Computed values

1. BaBi2O6 (space group P-31m): GGA-PBEsol (remark: doubtful) harmonic mean of the directional hole effective masses 4.024 mₑ
2. CuZnVO4 (space group Cmcm): r²SCAN volume per atom 11.0 A^3/atom